First-principles data

formula & system & theory & remark & result \\
\hline
H* on Rh(211) with 5.6 pre-adsorbed Cl* per nm² & in-plane cell area 1.07 nm² & rev-vdW-DF2 & - & total net Bader charge summed over the adsorbate atoms -0.10 e; work-function difference between the surface with and without the adsorbate 0.02 eV; highest harmonic vibrational frequency of the adsorbate 1355 cm-1 \\
MoOCl adsorbed on Si-terminated Mo$_3$Si(110) precovered with 8.9 O per nm² & in-plane cell area 1.35 nm² & rev-vdW-DF2 & the surface itself rearranges; the layer rearranges into a higher form than its reference, and a lower one may exist; the layer has a lower arrangement that the search missed & total net Bader charge summed over the adsorbate atoms -0.70 e; work-function difference between the surface with and without the adsorbate 0.19 eV; highest harmonic vibrational frequency of the adsorbate 640 cm-1 \\
atomic H adsorbed on Si-terminated TaSi2(10-12) precovered with 15.7 Si per nm² & 1.53 nm² cell & rev-vdW-DF2 & the layer has a lower arrangement that the search missed; the layer is metastable & total net Bader charge summed over the adsorbate atoms -0.62 e; work-function difference between the surface with and without the adsorbate -0.10 eV; highest harmonic vibrational frequency of the adsorbate 2044 cm-1 \\
CH3C(O)CHC(CH2)O adsorbed on Al-terminated Ni2Al3(10-11) & - & rev-vdW-DF2 & - & total net Bader charge summed over the adsorbate atoms -3.32 e; work function change upon adsorption at one adsorbate per 1.21 nm² -0.19 eV; highest harmonic vibrational frequency of the adsorbate 3077 cm-1 \\